4H-SiC, silicon vacancy defect next to a hydrogen interstitial defect (Vac_Si–H_i), at the h site of Si, total magnetic moment 2 μ_B for q = -1 and 1 μ_B for q = -2, metastable configuration for q = -2; HSE06 (remark: the spin is unsure); trap level Et − Ev (2−/−): 2.29 eV; trap depth Ec − Et (2−/−): 0.85 eV
acetylacetone (enol) adsorbed on Pt(111), with a quarter layer of O in fcc hollows (2×2), molecular adsorption, coverage 0.94 nm⁻²; vdW-DF2 (remark: not checked against measurements; a bond of the surface opens); adsorption energy, negative when adsorption is favourable: -0.41 eV
IrAl [No. 221], V_Al–Ar complex, Ar coordination: 8 Ir + 6 Al; RPBE on rescaled r²SCAN geometries (remark: not checked against measurements; the real crystal is probably full of vacancies, unlike this ideal one; the small cell strains the interstitial, raising its energy); interstitial Ar–vacancy binding energy without zero-point correction (positive = attractive): 7.01 eV; vacancy trap binding energy for the argon interstitial (attraction positive, r2SCAN ZPVE included): 7.02 eV
gas-phase dissociation Sb(OH)(OiPr)2 → Sb(OH)(OiPr) + OiPr; ωB97M-V//ωB97X-D3(BJ) (remark: not checked against measurements); energy required to break the bond at T = 0 K: 3.36 eV
CoSi2(001)/Pca2_1-Hf0.5Zr0.5O2(001)/CoSi2(001) junction in short circuit with Si termination of both electrodes, 8 cation planes thick, ordered alloy, fluorite-type CoSi2 strained to fit the film, abrupt single-domain model, polarization counted from cubic fluorite, with 1 O added for each outermost cation at its top interface, at the top electrode; RPBE on r²SCAN+rVV10 geometries (remark: the same calculation in r2SCAN+rVV10 missed its lab check; the electrode is strained by up to 5.1%; an electrode reconstructed; includes any change in the interface's bonding); change in electron Schottky barrier height on polarization reversal (P away from minus toward the electrode): 0.23 eV
Hf(N(CH3)2)Cp(NH) adsorbed on Hf/N-terminated HfN(100); RPBE//rev-vdW-DF2 (remark: the same calculation in rev-vdW-DF2 missed its lab check); reaction energy to form it from solid hafnium and gaseous CH4, NH3 and H2: 5.87 eV
GaN, calcium on the gallium site next to germanium on the gallium site (CaGa–GeGa), charge-state-specific ground-state geometry; DD-r²SCAN (remark: not checked against measurements); lowest principal value of the force dipole tensor at defect charge q = +1, Fermi level at the top of the valence band (positive when it dilates the crystal): 9.5 eV; intermediate principal value of the force dipole tensor (elastic dipole, positive for dilation of the crystal) in the +1 charge state, EF at the valence band top: 15.0 eV; largest elastic dipole eigenvalue at charge +1, Fermi energy at the valence-band maximum (positive if the lattice expands): 15.3 eV
zinc-blende SiGe, rhenium on the silicon site (ReSi), an ordered alloy, charge 0, spin 1/2, about D2d symmetry, nucleus: Si with 4 Ge at 2.40 Å, 7.86 Å from the atom with the most spin, mean of 8 alike; HSE06 (remark: the isotropic part lacks core polarization); Fermi-contact hyperfine coupling a for silicon-29: -1.07 MHz; ²⁹Si anisotropic HFCC A_aniso (A∥ = A_iso + 2A_aniso): -0.14 MHz
Si vacancy with 3 N in place of 3 C beside it near the interface of SiO2 on the polar faces of 4H-SiC, interface 1 (SiO2 on the silicon face, (0001), of 4H-SiC), 3.2 Å into the 4H-SiC; HSE06 (remark: one site in one model; this method missed its lab check); (0/-1) charge transition level above the VBM of 4H-SiC: 1.45 eV
orthorhombic Sb2Se3 [Pnma], interstitial Ta; r²SCAN+rVV10 (remark: the guest may have taken a host atom's site; this charge state isn't settled); closest tantalum–selenium distance, charge state +2: 2.42 Å
a free-standing (-111) film of 6 cation layers cut from monoclinic (P21/c) HfO2, with 2 H2O taken up on each face, doped with 2 La for Hf and 1 O vacancy per 44 Å² cell, dopants in the middle layers; r²SCAN on r²SCAN+rVV10 geometries (remark: not checked against measurements; sensitive to the arrangement of H); absolute change on doping in the vacuum-level difference between the two faces: 0.32 eV
perovskite-type CaTiO3 in which barium replaces 4 of the calcium atoms and hafnium replaces 4 of the titanium atoms in 8 formula units, space group P1, single quasi-random configuration, relaxed stress-free cell, referred to pseudocubic axes a ≤ b ≤ c; r²SCAN+rVV10 (remark: not checked against measurements); lattice constant a: 3.979 Å; lattice constant b: 4.000 Å; unit-cell edge length c: 4.055 Å; unit-cell volume per formula unit (V/Z): 64.54 Å^3